## an O vacancy holding one H in amorphous In-Ga-Zn oxide (In:Ga:Zn = 5:1:6), mean over 3 sites with 1 In + 1 Ga + 1 Zn around the site
HSE06 results
remark: a learned potential made the glass; not checked against measurements; leaves out levels buried in the valence band; some of its traps are shallow in r2SCAN, and may ionise in a larger cell
occupied defect Kohn–Sham eigenvalue relative to the CBM, charge -1: -0.59 eV

## V_O–H complex with a single H in low-density a-InGaZnO₄ (density 5.53 g/cm³), mean over 3 sites in a 2 In + 1 Ga environment
HSE06 results
remark: a learned potential made the glass; not checked against measurements; leaves out levels buried in the valence band; some of its traps are shallow in r2SCAN, and may ionise in a larger cell
occupied defect Kohn–Sham eigenvalue relative to the CBM, charge -1: -1.06 eV

## interstitial H in amorphous In-Ga-Zn oxide (In:Ga:Zn = 2:1:3), mean over sites
HSE06 results
remark: a learned potential made the glass; not checked against measurements; leaves out levels buried in the valence band, so may be too shallow; some of its traps are shallow in r2SCAN, and may ionise in a larger cell
filled Kohn-Sham defect level relative to the conduction band minimum (charge -1, as a hydroxyl beside two trapped electrons): -0.70 eV